Simulation summary

We ran RPBE//r2SCAN+rVV10 on the etch step *Al + *OH + HCl(g) + H2O(g) → *Al-Cl + H2O(g) + H2O(g) (HCl turning OH into H2O, with H2O as the proton's relay) on (10-10) surface of AlN with one OH bonded to each outermost aluminum atom and one H to each outermost nitrogen atom (in-plane cell area of 0.93 nm²) (remark: not checked against measurements; a higher saddle may lie on the way; the saddle covers only a later part of the step; the saddle covers only part of the step; the surface is metastable, as it has a lower form) and found that its reverse barrier from an intermediate is 0.86 eV.

We ran r2SCAN on HSE06 geometries on a nearest-neighbor Nb_Zr–Ge_Zr pair in baddeleyite (zirconium(IV) oxide) (charge 0, spin 1/2, about C1 symmetry, nucleus: Nb with 7 O at 1.94 to 2.30 Å, part of the defect, 3.88 Å from the atom with the most spin) (remark: this charge is never the stable one) and found that its Voronoi spin population of the atom is 0.018 electrons.